{"formula": "amorphous InGaZnO4 quenched at 3 K/ps", "case": "Ga atom (bonded to 5 O; 3.50 Å from the defect) at an O vacancy (charge 0; the missing O was bonded to 1 In, 1 Ga and 1 Zn; nearest metals Ga at 1.5 Å, Zn at 1.8 Å, In at 1.8 Å, In at 3.4 Å and Zn at 3.4 Å)", "xc": "LAK on r2SCAN geometries", "remark": "such values missed their lab check; a learned potential made the glass", "quadrupole coupling C_Q of ⁷¹Ga [MHz]": 22.0}
{"formula": "amorphous indium gallium zinc oxide with an atomic ratio of In:Ga:Zn = 1:3:2", "case": "Ga atom (bonded to 4 O; 3.27 Å from the defect) at an O vacancy (charge +2; the missing O was bonded to 1 In, 1 Ga and 2 Zn; nearest metals In at 2.4 Å, Zn at 2.5 Å, Zn at 2.8 Å, Ga at 3.0 Å and Ga at 3.3 Å)", "xc": "HSE06 on r2SCAN geometries", "remark": "such values missed their lab check; a learned potential made the glass", "quadrupole coupling C_Q of ⁷¹Ga [MHz]": 14.2}